First-principles data

Q: What does r²SCAN+D3(BJ) give for Ag2TeCl6 (R-3) (remark: without LO-TO splitting)?
A: The highest zone-center phonon is 277 cm⁻¹.

Task: estimate the SevenNet-0 (machine-learned potential) result for KLiSe (P-6m2) (remark: without LO-TO splitting).
Answer: highest zone-center phonon 306 cm⁻¹

Q: What does SevenNet-l3i5 (machine-learned potential) give for Mo3ZrCN3 (P3m1) (remark: without LO-TO splitting)?
A: The highest zone-center phonon is 603 cm⁻¹.

Task: estimate the PET-OMat-S (machine-learned potential) result for GaPtTa (F-43m) (remark: without LO-TO splitting).
Answer: highest zone-center phonon 194 cm⁻¹

Task: estimate the r²SCAN result for Al3Ga2As3Sb2 (Imm2) (+1.5% biaxial strain in the (001) plane) (remark: without LO-TO splitting).
Answer: highest zone-center phonon 360 cm⁻¹

Task: estimate the LDA result for P2Se (P21/m) (-0.75% biaxial strain in the (001) plane) (remark: without LO-TO splitting).
Answer: highest zone-center phonon 458 cm⁻¹

Task: estimate the r²SCAN result for Mo2N (P-31m) (on the lattice of V2N) (remark: without LO-TO splitting).
Answer: highest zone-center phonon 816 cm⁻¹

Q: What does LDA give for PtBa3O4 (I4/mmm) (-1% biaxial strain in the (001) plane) (remark: without LO-TO splitting)?
A: The highest zone-center phonon is 684 cm⁻¹.

Task: estimate the MACE-MPA-0 (machine-learned potential) result for Zn3Pb3SeTe5 (P3m1) (at 1.5 GPa) (remark: without LO-TO splitting).
Answer: highest zone-center phonon 191 cm⁻¹

Q: What does PBEsol give for MnAl3 (Pm-3m) (at 12 GPa) (remark: without LO-TO splitting)?
A: The highest zone-center phonon is 438 cm⁻¹.

Q: What does PET-OMAD-S (machine-learned potential) give for PdAu2In (F-43m) (remark: without LO-TO splitting)?
A: The highest zone-center phonon is 149 cm⁻¹.

Task: estimate the HISS result for Cs2TeBr4I2 (I4/mmm) (remark: without LO-TO splitting).
Answer: highest zone-center phonon 183 cm⁻¹

Q: What does HSE06 give for TaAu5 (Cmmm) (remark: without LO-TO splitting)?
A: The highest zone-center phonon is 143 cm⁻¹.

Q: What does HSE06 give for In2Sr4CaBaO2 (I4/mmm) (remark: without LO-TO splitting)?
A: The highest zone-center phonon is 304 cm⁻¹.

Task: estimate the HSE06 result for CaScLi2Ga2 (P-3m1) (+4.5% biaxial strain in the (0001) plane, other dimensions held) (remark: without LO-TO splitting).
Answer: highest zone-center phonon 340 cm⁻¹

Q: What does HSE06 give for IrRhZnAl (F-43m) (-0.8% biaxial strain in the (110) plane) (remark: without LO-TO splitting)?
A: The highest zone-center phonon is 326 cm⁻¹.